When Pd_Mg in cubic ordered Mg0.25Zn0.75Se (P-43m) (atomically ordered alloy) is calculated with DD-RSH-CAM, the distance from the Pd atom to its nearest neighbour, Se (charge +1) is 2.46 Å, the displacement of the Pd atom from the lattice site (charge +1) is 0.01 Å, the distance from the Pd atom to its nearest neighbour, Se (charge 0) is 2.50 Å, the displacement of the Pd atom from the lattice site (charge 0) is 0.21 Å, the distance from the Pd atom to its nearest neighbour, Se (charge -1) is 2.55 Å and the displacement of the Pd atom from the lattice site (charge -1) is 0.02 Å.